Computed values

r2SCAN with HSE06 band edges run on zinc platinum oxide (ZnPt3O6) [Cmmm, #65], platinum monovacancy, site multiplicity 2, Wyckoff letter b, coordinates 0.5, 0, 0 (remark: further charges may be stable) finished: (0/-) thermodynamic transition level above the valence band edge = 0.05 eV, (0/-) thermodynamic transition level below the conduction band edge = 1.18 eV, (-/2-) thermodynamic transition level above the valence band edge = 0.19 eV, (-/2-) thermodynamic transition level below the conduction band edge = 1.04 eV
r2SCAN with HSE06 band edges run on tetragonal YNbO4, native yttrium interstitial, in the growth environment that most promotes this defect (remark: further charges may be stable) finished: formation energy ΔE_f with the Fermi level at the center of the bandgap = 2.62 eV
DD-RSH-CAM run on Te4O9 [R-3], Te vacancy, site 18f at 0.02 0.28 0.58 (remark: further charges may be stable) finished: (0/2-) thermodynamic transition level above the valence band edge = 2.67 eV, (0/2-) thermodynamic transition level below the conduction band edge = 1.78 eV, (2-/4-) thermodynamic transition level above the valence band edge = 2.84 eV, (2-/4-) thermodynamic transition level below the conduction band edge = 1.61 eV
RPA+ on r2SCAN's orbitals run on Al2O3, Si migration by the interstitial mechanism, corundum, charge 0 (remark: this method missed its lab check) finished: energy barrier for diffusion within the (0 0 1) plane = 2.11 eV
r2SCAN+rVV10 run on PuBr2F [P6_3/mmc, #194] finished: net magnetic moment μ = 1.2 μB/atom
r2SCAN+rVV10 run on Al4SbAs3 [P-43m, #215], (210) surface, outermost layer Al, subsurface 2 As, from the bulk band edges finished: VBM depth below vacuum = 5.3 eV
HSE06 hybrid DFT run on lanthanum vanadium selenide (LaVSe4) [P-1, #2] finished: calculated electronic band gap of a single layer = 1.92 eV
r2SCAN+U+rVV10 run on Tl2MnF5·H2O [Cmcm, #63], (010) surface, outermost layer 2 F, subsurface 2 Tl finished: outward relaxation of surface F atoms relative to the slab center = -0.08 Å
r2SCAN+rVV10 run on As2Se3 [P-3m1, #164], (0001) surface, outermost layer Se, subsurface As finished: calculated band gap at the surface = 0.66 eV
HSE06 hybrid DFT run on hexagonal GeO2, germanium–oxygen divacancy (V_{Ge}–V_{O}) (remark: the host may rearrange around v_Ge–v_O(-4); v_Ge–v_O(-4) may not be converged; v_Ge–v_O can rearrange into a lower defect) finished: total magnetization for charge state q = -4 = 0 μB
r2SCAN meta-GGA run on Sn7GeO16 [Immm, #71] finished: ΔE_hull = 20 meV atom⁻¹, atomisation energy per atom = 4.85 eV per atom, density ρ = 6.84 g/cm3, heat of formation with spin-orbit effects included = -1.836 eV per atom
r2SCAN with HSE06 band edges run on Mg5CdS6 [C2/m], interstitial Mg, in the growth that favours it most (remark: further charges may be stable) finished: formation energy ΔE_f with the Fermi level at the center of the bandgap = 2.95 eV
r2SCAN meta-GGA run on ruthenium silicide (Ru2Si) [Pnma, #62], (210) surface, outermost layer Ru, subsurface Si, Ru and Ru finished: isotropic surface stress f (tensile positive) = 3.5 N/m
r2SCAN meta-GGA run on barium ruthenium iridium oxide (Ba4RuIr2O10) [Cmc2_1, #36], (010) surface, outermost layer 2 O, subsurface 2 Ba and RuIrO2 finished: surface energy σ = 0.7 J m⁻²
r2SCAN meta-GGA run on Li2GeO3 [Cmc2_1, #36], (010) surface, outermost layer O, subsurface 2 Li finished: occupied surface-state energy relative to the VBM = 0.27 eV, isotropic surface stress f (tensile positive) = -0.6 N/m
r2SCAN meta-GGA run on Mn-Cu compound MnCu7 [Fm-3m, #225], neutral manganese monovacancy, Mn-rich finished: E_f = 1.0 eV